Measurements on the (110) surface of GaAs (F-43m) find an ionisation energy of 5.47 eV (single crystal, (110) face, cleaved surface, photoelectric yield spectra). DFT (r2SCAN) predicts that a zincblende gallium arsenide(110) slab (t_film = 10.2 Å) has a valence band maximum below the vacuum level of 5.21 eV.
DFT-PBE gives a (100) film of GaAl2As3 (about 10 Å thick ({110} on the underlying cubic axes)) a valence band maximum below the vacuum level of 5.20 eV.
HSE06+D3(BJ) predicts that a Li2ClF(110) slab (space group P4/mmm) (t_film = 7.1 Å) has a valence band maximum below the vacuum level of 8.50 eV.
hybrid DFT (HSE06) predicts that an ordered In0.4Al0.6P(100) slab (space group Imm2) (t_film = 8.0 Å) has a valence band maximum below the vacuum level of 6.09 eV.